Simulation summary

With HSE12s, we obtain for TaNb3Mo3Al in R3, rhombohedral a calculated bandgap energy of 0.00 eV.

With hybrid DFT (HSE06), we obtain for Au2HgSnS2Te2 in Fmm2, orthorhombic a calculated bandgap energy of 0.25 eV.

With WC, we obtain for AgInSeTe in R3m (+2.4% biaxial strain in the (0001) plane) a calculated bandgap energy of 0.00 eV.

With hybrid DFT (HSE06), we obtain for Hf3Ta3In2 in I4mm, tetragonal a calculated bandgap energy of 0.00 eV.

Calculations on SrMnSeO6 in P312 (on the lattice of SrMnSO6) with ωB97X yield a calculated bandgap energy of 8.60 eV.

With hybrid DFT (HSE06), we obtain for Cs3TlF6 in I4/mmm, tetragonal a calculated bandgap energy of 5.06 eV.

With hybrid DFT (HSE06), we obtain for BaSrMnO4 in I4mm, tetragonal a calculated bandgap energy of 2.11 eV.

With hybrid DFT (HSE06), we obtain for V3C in Pnma, orthorhombic a calculated bandgap energy of 0.00 eV.

With MS0, we obtain for Ni3Pt4Cu in P4/mmm, tetragonal (external pressure of 10 GPa) a calculated bandgap energy of 0.00 eV.

Calculations on Ni2PdIn2 in P3m1 with DFT-LDA yield a calculated bandgap energy of 0.00 eV.

With optB86b-vdW, we obtain for TaIr3Al2 in P4/mmm, tetragonal (external pressure of 5 GPa) a calculated bandgap energy of 0.00 eV.

With DFT (r2SCAN), we obtain for TaNb3W2Mo6 in Immm a calculated bandgap energy of 0.00 eV.